DFT results

Formula; Case; Method; Remark; Transition-state energy relative to the gas-phase reactant [eV]
the reaction Ru(tmm)(CO)3* → Ru(CH2C(CH)CH2)(CO)3* + H* on Al-terminated RuAl(100) precovered with 14.9 Al per nm²; 1.61 nm² cell, tmm: trimethylenemethane; optB88-vdW//rev-vdW-DF2; "the same calculation in rev-vdW-DF2 missed its lab check on clean surfaces' barriers; the surface itself rearranges; the layer is metastable; a lower path, on which other bonds change too, may exist"; -0.30
the reaction HCOOH* → COOH* + H* on Ir(111) precovered with 2.9 PF3 per nm²; 1.03 nm² cell; RPBE//rev-vdW-DF2; any barrier to entering the layer is left out; 0.77